Computed values

compound, space group, system, functional, result
Mn2LiTe4, No. 227, no spin, DFT-PBE, a-axis lattice constant 11.04 Å; D_calc 6.192 g cm⁻³; mean nearest-neighbour distance 2.624 Å
Fe2Co2Au3, I4mm, -, DFT-PBE, volume per atom 14 Å3/atom